First-principles data

Task: estimate the MACE-MPA-0 (machine-learned potential) result for Nb1 Ti5 Zn6 (Immm, #71).
Answer: bulk modulus 125 GPa

Q: What does PET-MAD-S 1.6 (machine-learned potential) give for Pb1 Rh3 (Fmmm, #69)?
A: The bulk modulus is 188 GPa.

Q: What does DFT-PBEsol give for Al3 Ca2 Ge2 Pd1 Sr1 (Amm2, #38)?
A: The bulk modulus is 67 GPa.

Q: What does SevenNet-l3i5 (machine-learned potential) give for Ba4SnF10 (I4/m)?
A: The bulk modulus is 59 GPa.

Q: What does Stillinger-Weber (force field) give for Cd4 S1 Se6 Te3 Zn6 (Pm, #6)?
A: The bulk modulus is 64 GPa.

Task: estimate the DFT-PBEsol result for Sc3RhAl3Sn2 (P-62m).
Answer: bulk modulus 95 GPa

Q: What does rev-vdW-DF2 give for SiBiTe3 (P-31m)?
A: The bulk modulus is 22 GPa.

Q: What does DFT-PBEsol give for Ca1 Pd5 Sc4 (P4/mmm, #123)?
A: The bulk modulus is 102 GPa.

Task: estimate the MEAM (force field) result for Co6Cu (C2/m).
Answer: bulk modulus 190 GPa

Task: estimate the DFT-PBEsol result for Bi1 Cu1 Mn1 Se3 (P2$_{1}$/m, #11) (remark: not the ground state).
Answer: bulk modulus 54 GPa

Task: estimate the EAM (force field) result for Co2 Cu5 Ni3 Pt6 (C2, #5).
Answer: bulk modulus 190 GPa

Task: estimate the DFT-PBEsol result for Ge1 K2 Mg1 S4 (C2, #5).
Answer: bulk modulus 27 GPa

Q: What does DFT-PBEsol give for Co3 O12 Te4 Zn1 (P$\bar{1}$, #2) (remark: not the ground state)?
A: The bulk modulus is 114 GPa.

Q: What does MACE-MPA-0 (machine-learned potential) give for LaSmN2 (P4/mmm)?
A: The bulk modulus is 137 GPa.

Q: What does PET-OMat-S (machine-learned potential) give for Au4 Fe1 (I4/mmm, #139)?
A: The bulk modulus is 134 GPa.

Task: estimate the DFT-PBEsol result for Sr2RhPtN (P4/mmm).
Answer: bulk modulus 84 GPa

Task: estimate the DFT-PBEsol result for Sr2ZnNAs (P21/m).
Answer: bulk modulus 56 GPa

Q: What does DFT-PBEsol give for Cl5 Fr2 O1 W1 (I4mm, #107)?
A: The bulk modulus is 11 GPa.

Q: What does MACE-MPA-0+D3(BJ) (machine-learned potential) give for Hf2ZrS3Se3 (P31m)?
A: The bulk modulus is 35 GPa.

Q: What does DFT-PBEsol give for Co4 Mo1 Nb1 (P$\bar{3}$m1, #164)?
A: The bulk modulus is 269 GPa.

Task: estimate the PET-MAD-S 1.6+D3(BJ) (machine-learned potential) result for H1 N1 Sr1 (I4mm, #107).
Answer: bulk modulus 62 GPa

Task: estimate the MACE-MPA-0 (machine-learned potential) result for ScPbIO6 (P312).
Answer: bulk modulus 83 GPa

Task: estimate the PET-MAD-S 1.6 (machine-learned potential) result for Ag1 Cd1 Rb1 Se2 (I$\bar{4}$m2, #119).
Answer: bulk modulus 26 GPa

Q: What does DFT-r2SCAN give for Ag2 As6 Si3 Sn1 (P1, #1)?
A: The bulk modulus is 65 GPa.